DFT results

Q: What does PBEsol give for the (010) surface of InAlSe2 (Cc) (8.7 Å film)?
A: The ionization energy is 5.25 eV.

Q: What does rev-vdW-DF2 give for a two-dimensional crystal of BiSb3Se4Te2 (Cm) (2-layer-thick film)?
A: The ionization energy is 5.49 eV.

Q: What does PBEsol give for NaRbS (100) (P4/nmm) (9.3 Å thick)?
A: The ionization energy is 3.49 eV.

Task: estimate the LDA result for Ga5NP3As (11-20) (R3m) (5.6 Å thick).
Answer: ionization energy 5.35 eV

Task: estimate the TASK result for a (100)-oriented film of CuLi5O4 (approximately 10 Å thick, indexed in the unit cell of the ordered structure).
Answer: ionization energy 4.12 eV

Q: What does PBEsol give for HgTl2SiSe4 (100) (I-42m) (11.9 Å thick)?
A: The ionization energy is 5.41 eV.

Task: estimate the HISS result for a two-dimensional crystal of Ga2In4Te3Se3 (Cm) (1L nanosheet) (remark: doubtful).
Answer: ionization energy 6.01 eV

Task: estimate the TM result for ordered GeHf0.5Ti0.5O3 (11-20) (R3m) (11.2 Å thick).
Answer: ionization energy 4.38 eV

Task: estimate the r²SCAN result for ordered Cd0.5Zn0.5S (100) (Pmn2_1) (3.9 Å thick).
Answer: ionization energy 6.44 eV

Task: estimate the r²SCAN+rVV10 result for La2UO6 (11-20) (P-3m1) (7.8 Å thick).
Answer: ionization energy 4.97 eV

Task: estimate the BLYP result for LiKS (100) (P4/nmm) (17.1 Å thick).
Answer: ionization energy 3.89 eV

Task: estimate the r²SCAN result for the (010) facet of copper germanium sulfide (Cu2GeS3) (Imm2) (16.5 Å thick).
Answer: ionization energy 4.80 eV

Q: What does HSE12s give for a two-dimensional crystal of Ga2InTeSe2 (Cm) (1L nanosheet) (remark: doubtful)?
A: The ionization energy is 5.74 eV.

Task: estimate the rMS-RPBEl result for CsS3 (010) (P-1) (9.1 Å thick).
Answer: ionization energy 4.06 eV

Task: estimate the PBEsol result for the (010) surface of K2HgTe2 (C2/m) (10.6 Å film).
Answer: ionization energy 4.66 eV

Q: What does HSE06 give for ZnCa5O6 (010) (C2/m) (5.0 Å thick)?
A: The ionization energy is 3.64 eV.